DFT results

[DFT (LDA)] triclinic Y6Sc6In3Si2N13 (P1, no. 1), large pair separation (remark: doubtful): net spin moment of the cell = 0.000 μB